DFT results

compound & case & functional & remark & quadrupole coupling C_Q of ¹⁷O [MHz] & field-gradient asymmetry η \\
\hline
a-InGaZnO₄ at a low density of 5.24 g/cm³ & O atom (bonded to 1 In, 2 Ga and 1 Zn; to 2 Ga and 1 Zn without the defect; 2.77 Å from the defect) at an O vacancy (charge +2; the missing O was bonded to 2 In and 1 Zn; nearest metals In at 2.0 Å, In at 2.1 Å, Zn at 2.3 Å, Ga at 3.1 Å and Zn at 3.2 Å) & DFT (r2SCAN) & such values missed their lab check; a learned potential made the glass; includes a lasting rearrangement of the glass; the sign means little, as η is near 1 & -2.32 & 0.92 \\